| compound | case | functional | remark | excess energy over a mechanical mixture of 0.875 perovskite SrTiO3 and 0.125 perovskite PbTiO3 [meV per formula unit] |
|---|---|---|---|---|
| perovskite SrTiO3 with 1 Sr replaced by Pb in a supercell of 8 formula units | at zero stress | r2SCAN+rVV10 | not checked against measurements | 9.4 |